Simulation summary

Formula & Symmetry & Case & Functional & Remark & ΔE_sub [eV] \\
\hline
rhombohedral Ba8RhAu4 & R-3m & indium substituting for gold (site 1 of 2), 1 in 8 & SOGGA & doubtful: it includes the strain energy of another functional's geometry & 0.86 \\